We ran a learned potential on Sc3AlO6 [R-3, #148] (pair: Al Sc) and found that its lowest energy to swap two atoms with a machine-learned force field (MLFF-optimized cells, not reoptimized by DFT) is 0.93 eV and its lowest alternative site-ordering energy with the crystal as zero, by MLIP on cells optimised with the MLIP and not DFT (smallest cells, or any cell when clearly below zero) is 42 meV per atom.
When InVO4-III is calculated with r²SCAN+rVV10, the elastic shear modulus is 45 GPa and the elastic modulus (E) is 116 GPa.
We ran r²SCAN+rVV10 on Sn5Te6 [R-3m, #166] and found that its ρ is 6.45 g/cm3, its E_compound − E_competing phases is -2 meV per atom, its cohesion energy is 3.21 eV/atom and its total density of states (TDOS) at EF is 0.42 per eV per atom.
We ran strained cells' levels (r²SCAN, without spin-orbit coupling) on half-Heusler ZrCoSb and found that its DP constant for holes is 1.6 eV.
When BaPdS2 [Cmcm, #63] is calculated with a photodiode's simulation (drift-diffusion, with HSE06's gap and AMSET on r²SCAN+U's bands), the photodetector bandwidth is 5.72 GHz, the bandwidth × quantum efficiency is 5.72 GHz and the photodiode saturation current density is 1170.4 A/cm².
When the (10-11) surface of Ca(OH)Cl [P63mc] is calculated with r²SCAN+rVV10 (remark: perhaps lowered by a distortion), the surface energy per unit area is 0.71 J/m2.
We ran r²SCAN+rVV10 on Hg3SbI2Cl [Pm, #6] and found that its minimum directional electron effective mass is 0.06 m_0, its electron effective mass in the heaviest direction is 0.63 m_0, its m*_DOS,e is 0.23 m_0, its energy of the next band above the CBM at the same k-point, relative to the CBM is 0.66 eV, its minimum interband spacing to the next-higher band over near-edge electron states is 0.59 eV and its splitting between the spin-up and spin-down conduction band minima is 0.00 eV.
When the (101) surface of Sb3O4F [P2/c] is calculated with r2SCAN, the surface energy per unit area is 0.25 J/m2.
We ran r²SCAN with the gap of G0W0 from r²SCAN, with independent particles on MgAl2GeN4 [Pmn21, #31] (gap: G0W0, wavelength: 365, pitch: 164, height: 292) and found that its n_film(365 nm) is 2.09 and its 365 nm k value of the film is 0.00.
When Zr2InC MAX phase is calculated with r2SCAN, the elastic shear modulus is 89 GPa and the elastic modulus (E) is 217 GPa.
We ran the Bethe-Salpeter equation for an X-ray absorption spectrum (on r²SCAN's bands) on AlSiCN [P3m1] and found that its Bethe–Salpeter C 1s photoabsorption cross section at the lowest-energy peak is 2.50 Mb.
We ran PBEsol on Pb2P2Se6 [P21/c, #14] (temperature: 300) and found that its lattice thermal conductivity along the most conductive direction at 300 K from the Boltzmann transport equation with PBEsol is 0.48 W/(m·K), its κl,avg (300 K, isotopically pure, BTE, PBEsol) is 0.42 W/(m·K), its τ_4ph⁻¹/τ_tot⁻¹ of heat-carrying modes (300 K, BTE, PBEsol) is 17.0 %, its phonon mean free path at 50% cumulative lattice thermal conductivity at 300 K (BTE, PBEsol) is 17.3 nm, its phonon thermal conductivity in the a direction at 300 K from the BTE with PBEsol force constants is 0.41 W/(m·K) and its b-axis lattice thermal conductivity κ_lat at 300 K (PBEsol, phonon BTE) is 0.37 W/(m·K).
We ran r2SCAN on CsSb2S4 [P-1, #2] and found that its net magnetic moment μ is 0.00 μ_B/atom.
When Mg2SeS [P-4m2] is calculated with r²SCAN+rVV10, the bulk modulus is 56 GPa.
We ran r²SCAN+rVV10 on SrAlF5 [P21/c, #14] and found that its elastic shear modulus is 37 GPa and its elastic modulus (E) is 95 GPa.
We ran r²SCAN+DMFT at 600 K with no U on the anions, paramagnetic, at long wavelengths on CaMnSe2 [P-4m2, #115] and found that its long-wavelength index of refraction from dynamical mean-field theory is 2.12.
We ran r2SCAN on RbCu5Se3 [Pmma] and found that its ρ is 5.95 g/cm3, its E_compound − E_competing phases is 17 meV per atom and its cohesion energy is 3.49 eV/atom.
We ran G0W0 from r²SCAN (with r²SCAN's spin-orbit coupling added) on orthorhombic SnSe [Pnma, #62] and found that its calculated min. direct gap (G0W0, incl. SOC) is 1.52 eV and its calculated difference between the direct and fundamental band gaps (G0W0+SOC) is 0.25 eV.
When BaLa2PtO5 [P4/mbm] is calculated with Boltzmann equation in r²SCAN, the wave-like tunneling fraction of the lattice thermal conductivity at 300 K from the Boltzmann transport equation with r2SCAN is 17.19 %, the κph anisotropy ratio (max/min, 300 K, r2SCAN-BTE) is 1.12, the smallest principal value of the lattice thermal conductivity tensor at 300 K from the Boltzmann transport equation with r²SCAN is 2.46 W/(m·K), the mean relative phonon linewidth at 300 K (BTE, r2SCAN) is 3.05 % and the directionally averaged lattice contribution to the thermal conductivity at 300 K (DFT, r2SCAN) is 2.56 W/(m·K).
When Sc6Te2Se [C2/m, #12] is calculated with r2SCAN, the median-to-maximum ratio of the plasma frequencies along the three principal axes is 0.80, the total solar absorptance of a smooth, flat surface is 50 %, the light transmittance τv of a layer of thickness 200 nm under daylight illumination is 0.00 %, the localised surface plasmon Q factor (−ε1/ε2) for 555 nm light is 0.00, the optical reflectivity at a wavelength of 555 nm is 46 % and the 555 nm reflectivity contrast between light polarizations is 2 points.
We ran r2SCAN on Sr2Ti3O8 [Cmmm] and found that its ρ is 4.89 g/cm3, its E_compound − E_competing phases is 39 meV per atom and its cohesion energy is 6.49 eV/atom.
We ran r2SCAN on ScAlB3 [Cmcm, #63] and found that its bulk modulus is 189 GPa.
When Sc2MnNi3 [P63/mmc, #194] is calculated with r2SCAN, the cell volume per atom is 14.2 Å³/atom.
When the (001) face of Pr2Dy3Si4 [P21/c, #14] is calculated with r2SCAN, the surface energy per unit area is 1.12 J/m2.